DFT results

HSE06 + spin-orbit coupling gives electrons in HP2-SiS2 (P21/c) a (PF/τ)_max (300 K) of 6.7 ×10¹⁰ W/(m K² s), a (PF/τ)_max (600 K) of 15 ×10¹⁰ W/(m K² s) and a (PF/τ)_max (900 K) of 22 ×10¹⁰ W/(m K² s).